When a V_Ra (q = 0) center in rhombohedral RaB2SnO6 (R-3) (supercell of 40 atoms) is calculated with PBEsol0 (remark: doubtful: the cell's symmetry or starting geometry may have kept it from a lower structure), the calculated gap between filled and empty levels is 0.647 eV.